Calculated properties

Within r²SCAN+rVV10, TiO(CO3) (P212121) is found to have a volume of 11.2 Å³ per atom.